[r²SCAN+rVV10] amorphous Al2O3 with 7.2 OH per nm², tetraisopropoxohafnium adsorbed, 2.22 nm² cell (remark: not checked against measurements; includes a surface proton's move; one patch of a glass that a learned potential made; the slab has a lower form): molecular adsorption energy (negative if bound) = -2.81 eV
[rev-vdW-DF2] elementary step NH2* → NH* + H* at the Co/Si-terminated (110) surface of CoSi2: length of the breaking N-H bond in the transition state = 1.45 Å, transition-state imaginary-mode wavenumber with immobile slab atoms, sign dropped = 1444 1/cm, net Bader charge of the adsorbate at the transition state = -1.17 e, ZPE correction to E_a,fwd = -0.20 eV
[DFT-r2SCAN] IrAl (Pm-3m), (100) surface, 17.9 Å slab, with a stepped cut in a cell of 4.23 × 4.23 Å, for the Ir atom 1.29 Å below the outermost atom: q_Bader = -2.09 e, shortest Ir-Al interatomic distance = 2.477 Å
[r²SCAN ΔSCF on r²SCAN+rVV10 geometries] pristine Mo(110), C atom (bonded to 2 H, C and Zn) of intact adsorbed ZnEt2, adsorption density 0.89 nm⁻² (remark: its lab check passed, but had no case like this; at best metastable, as a reacted form is lower): E_B(C 1s) (E_F = 0, calibrated to one experimental line) = 283.12 eV
[r²SCAN+rVV10] (100)-(2×1) Si0.5Ge0.5 with one Cl on each dimer atom, etch step (*Ge)(*Si)SiCl2 + Cl(g) → (*Si)SiCl3 + *Ge• (Cl• breaking the Si-Ge back bond, from the Si side; once the site has reacted with 1 Cl2), cell area 1.22 nm² (remark: this method missed its lab check on barriers; includes the strain of a crowded layer; its electronic state is in doubt; one random arrangement of the alloy; semilocal DFT tends to lower or remove radicals' barriers; the saddle covers only a later part of the step): activation barrier from the start of the path = 0.00 eV, overall energy barrier (largest energy rise from any state to any later state) = 0.00 eV
[RPBE//r²SCAN+rVV10] bare (110) face of AlAs, reaction InCl(g) → InCl* (adsorption of a growth species), simulation cell of area 1.36 nm² (remark: not checked against measurements): adsorption energy (negative if bound) = -0.94 eV
[RPBE on rescaled r²SCAN geometries] Au (Fm-3m, cubic), freestanding 1.17-nm-thick (110)-oriented thin film, 8-layer slab at 300 K, current in the [1-10] direction (remark: not checked against measurements): ballistic-limit G/W (chemical potential shift Δμ = -0.2 eV) = 13.4 G₀/nm, ballistic-limit G/W (chemical potential shift Δμ = -0.1 eV) = 13.5 G₀/nm, ballistic-limit G/W (chemical potential shift Δμ = +0.1 eV) = 14.1 G₀/nm, ballistic-limit G/W (chemical potential shift Δμ = +0.2 eV) = 14.0 G₀/nm
[optB88-vdW on rev-vdW-DF2 geometries] OH-terminated α-quartz SiO2(0001) with 9.7 geminal OH groups per nm², ordered monolayer of the aminosilane C10H17NSi (O-H* + R-SiMe2(NMe2) → O-SiMe2R* + HNMe2, R = phenyl), 2.44 molecules/nm², 2 per cell (remark: not checked against measurements): energy change per molecule on reaction of the gas with the uncoated surface (negative if energy is released) = -1.02 eV
[r²SCAN + T-matrix and Boltzmann transport] β-Ga2O3 (C2/m, monoclinic), Mg dopant on a Ga site, octahedrally coordinated Ga site, q = -1, defect density 1e20 cm⁻³, without phonon-carrier scattering, orientation-averaged (remark: this method missed its lab check on dopants that give free carriers): phonon thermal conductivity at room temperature with the defect's mass mismatch but unchanged force constants = 18.1 W/mK
[DFT-HSE06] zircon-type HfSiO4, Hf vacancy defect, charge +1, spin 1/2, about C1 symmetry, nucleus: Si with 4 O at 1.60 to 1.70 Å, 1.7 Å from the atom with the most spin (remark: the state is in doubt; the isotropic part lacks core polarization): isotropic hyperfine constant a(²⁹Si) = 31.7 MHz, ²⁹Si dipolar hyperfine coupling T (A∥ = a_iso + 2T) = -0.99 MHz
[DFT-r2SCAN] In-Ga-Zn oxide (amorphous, 5:1:3 metal atomic ratio), O atom (bonded to 3 In and 1 Zn; 3.82 Å from the defect) at interstitial H (charge -1; as a hydroxyl; nearest metals In at 2.4 Å, In at 2.6 Å, In at 2.6 Å, Ga at 2.7 Å and In at 3.0 Å) (remark: not checked against measurements; a learned potential made the glass; the structure isn't a minimum in HSE06; it may ionize in a larger cell; metals trap two of the electrons, and in HSE06 such forms are almost never as stable as charge +1; without the cell's charged background, about 0.2 eV higher per unit of positive charge; with the core hole its sign may differ): ΔE_B(O 1s, initial state) with respect to the pristine-film O average = 0.04 eV, initial-state chemical shift of the O 1s XPS binding energy from the same atom's defect-free value = -0.13 eV
[r²SCAN + one-dimensional multiphonon theory with HSE06 coupling] monoclinic HfO2, Se dopant on an O site, O site with Hf coordination number 3 and average bond distance 2.08 Å, supercell moment 0 μB for charge +2, 1 μB for charge +1 (remark: it has rearranged away from the named sites; one charge is never the lowest (negative U); from an extrapolated curve; other routes probably dominate; depends on where the coupling is taken; such values missed their lab check badly, and real capture can be far faster): electron capture cross-section σ_n at room temperature via direct multiphonon emission, defect charge q = +2 before capture = 1.4e-15 cm²
[HSE06 on r²SCAN geometries] AlN (P6_3mc, hexagonal), substitutional Ge solute on the Al site at the (0001) growth fault (I1), in the q = +1 charge state (remark: not checked against measurements): dopant segregation energy at the site closest to the fault plane, taken from the side of the polar fault with the lower dopant energy, negative values meaning segregation is favored = 0.046 eV, minimum segregation energy over sites near the planar fault, for the side of the polar fault on which the defect has the lower energy, negative if bound to the fault = 0.000 eV
[ωB97M-V//PBE0-D3(BJ)] the gas-phase reaction Lu(OEt)3 → Lu(OH)(OEt)2 + C2H4 (remark: not checked against measurements): enthalpy of activation at 298 K (one step) = 274.8 kJ mol⁻¹, ΔG‡ (298 K, 1 bar), one step = 275 kJ mol⁻¹, ΔG‡ (500 K, 1 bar), one step = 274 kJ mol⁻¹, ΔG‡ (700 K, 1 bar), one step = 274 kJ mol⁻¹
[CCSD(T)//ωB97X-D3(BJ)] bimolecular gas-phase insertion step SiCl2 + Al(CH3)3 → Al(SiCl2CH3)(CH3)2: enthalpy change from reactants to products at 298 K = -154.6 kJ mol⁻¹
[DFT-r2SCAN] Al (Fm-3m, cubic), complex of off-centre F_Al with one H interstitial, 108-site cell, d(F–H) = 2.66 Å, 1 host neighbor in common, CN(F–Al) = 3, CN(H–Al) = 4: shortest H-Al interatomic distance = 1.80 Å
[HSE06 on r²SCAN geometries] amorphous InGaZnO4, O atom (bonded to 1 In, 1 Ga and 2 Zn; 3.32 Å from the defect) at an O vacancy (charge 0; the missing O was bonded to 3 In and 1 Ga; nearest metals Ga at 1.4 Å, In at 1.9 Å, In at 2.2 Å, In at 2.6 Å and Ga at 3.4 Å) (remark: such values missed their lab check; a learned potential made the glass): C_Q (e²qQ/h) of ¹⁷O = -3.00 MHz
[rev-vdW-DF2] adsorbed Ti(HI)NI2 on N/Ti-terminated TiN(100) (remark: a bond is so stretched that an adsorbate may be little more than its pieces): Ti–N bond length in the adsorbate = 1.72 Å
[DFT-PBEsol] D022 TaPd3 (I4/mmm): cell length a = 3.8757 Å, c-axis lattice parameter = 7.9563 Å; vs measured: a = 3.88, c = 7.978 Å (D022)
[HSE06 on r²SCAN+rVV10 geometries] 3.12 cat.% La + 3.12 cat.% Y co-doped tetragonal ZrO2 (P42/nmc) with compensating O vacancies on 1.56% of O sites, cell and ions relaxed to zero stress, single Zr30LaYO63 SQS cell (remark: not checked against measurements): highest occupied state relative to that of the ferroelectric Pca2_1 phase (anion alignment) = -0.11 eV, lowest unoccupied level relative to that of the polar Pca21 phase, aligned at the anions = 0.65 eV
[rev-vdW-DF2] Ni(cyclo[CCHCHCHCH])(CH2CHCH2) adsorbed on Al/Ni-terminated NiAl(110) precovered with 0.6 Ni(Cp) per nm², A = 1.64 nm² (remark: this method missed its lab check on clean surfaces): energy of formation from Ni(s), CH4(g) and H2(g) = 8.67 eV
[r²SCAN on HSE06 geometries] 4H-SiC (P63mc), interstitial N, 4H polytype, charge 0, spin 1/2, about Cs symmetry, nucleus: Si with 1 N at 1.71 Å and 3 C at 1.84 to 1.91 Å, 2.52 Å from the atom with the most spin, mean of 2 alike (remark: the isotropic part lacks core polarization): isotropic hyperfine constant a(²⁹Si) = -79.1 MHz, ²⁹Si dipolar hyperfine coupling T (A∥ = a_iso + 2T) = -4.40 MHz
[ωB97X-D3(BJ)] addition reaction MoO2Br2 + SiH4 → MoO(SiH3)(OH)Br2 in the gas phase: S(TS) − S(separated reactants) at 298 K and 1 bar on the singlet spin surface = -140.9 J/(mol K), change in zero-point energy on going from the free reactants to the singlet transition state = 0.3 kJ mol⁻¹
[DFT-PBEsol] rutile TiO2 with 2 Al for Ti and 1 O vacancy in 16 formula units, lowest arrangement found, (110) film at +2% biaxial strain, space group Cm (remark: not checked against measurements; the rutile cell can't hold a distortion that may lower it; for one orientation of the dopants): min. optical phonon freq. at Γ (47 atoms/cell, no NAC) = 37 1/cm, Gamma-point frequency of the top optical branch (47-atom cell, nonanalytic term omitted) = 870 1/cm
[r²SCAN+SOC + Boltzmann transport with a constant relaxation time] CaBe2Ge2-type LaPt2Ge2, geometry optimized at the r²SCAN level (remark: the same calculation in r2SCAN missed its lab check on Hall coefficients for a constant mean free path; so anisotropic that a polycrystal's value can lie far from the mean): normal Hall coefficient at 295 K (low field along a, negative for n-type conduction) = 2.28 ×10⁻¹⁰ m³/C, normal Hall coefficient at 295 K in a weak magnetic field parallel to c (negative for n-type conduction) = -0.974 ×10⁻¹⁰ m³/C, ordinary R_H at 295 K (low-field limit, directional average, negative if electron-like) = 1.20 ×10⁻¹⁰ m³/C
[a collision-limit estimate on ωB97M-V//PBE0-D3(BJ)] gas-phase reaction [ZnMeCl]2 → 2 ZnMeCl (remark: not checked against measurements): log10(k∞,max/s⁻¹) at 200 °C = 8.7, log10(k∞,max/s⁻¹) at 300 °C = 10.0, log10(k∞,max/s⁻¹) at 400 °C = 10.9
[harmonic transition-state theory on rev-vdW-DF2] reaction iPr-amd* → CH3CH(CH3)NC(CH2)NCH(CH3)CH3* + H* on Ni/Si-terminated NiSi(111), iPr-amd: N,N'-diisopropylacetamidinate (remark: this method missed its lab check on barriers): lg(k_fwd/s⁻¹) at 200 °C = 0.5, lg(k_fwd/s⁻¹) at 300 °C = 2.7, lg(k_fwd/s⁻¹) at 400 °C = 4.3, log10 of the reverse rate coefficient in s⁻¹ per surface site at 300 °C, for unit coverages of the reacting species = 3.1
[rev-vdW-DF2] the reaction SiHCl* → SiCl* + H* on Ru/Si-terminated CsCl-type RuSi(110) (remark: not checked against measurements): energy change of the surface reaction, each species adsorbed on its own = 0.00 eV
[DLPNO-CCSD(T)/CBS//B3LYP-D4 plus ωB97M-V/SMD solvation] transformation of Hf(OH)3(OHf(OH)3) into Hf(OH)3(NH2) and Hf(OH)4 by reaction with NH3 under aqueous conditions, purely implicit solvation in pure water, undissociated molecules at 1 M (remark: checked against only a few measurements): reaction Gibbs energy Δ_rG at 25 °C = 77.0 kJ mol⁻¹
[r²SCAN-D4/SMD//B3LYP-D4 with no outer waters and a literature proton hydration energy] equilibrium in water between reactants [Sb(OH)4]⁻ + Cl⁻ + H⁺ and products [SbCl(OH)3]⁻ + H2O (remark: not checked against measurements, and ωB97M-V/SMD's mean absolute error on binding constants is 8.1 log units): logarithm of the equilibrium constant (log_10 K) at 25 °C = 18.5
[DFT-PBEsol] single Ni adatom on a monolayer of Ni adopting the in-plane lattice of Cu(111) (remark: not checked against measurements; the added element's arrangement is assumed): activation energy for adatom hopping along the easiest direction = 0.093 eV
[scalar-relativistic ωB97M-V] two-atom system of uncharged Ar and Nb in free space, lowest electronic state found, relative to the separated-atom limit (remark: not checked against measurements): two-body interaction energy at 1.2 Å separation = 58.03 eV, two-body interaction energy at 1.3 Å separation = 39.42 eV, two-body interaction energy at 1.4 Å separation = 27.03 eV, two-body interaction energy at 1.5 Å separation = 18.57 eV, two-body interaction energy at 1.6 Å separation = 12.73 eV, two-body interaction energy at 1.8 Å separation = 5.876 eV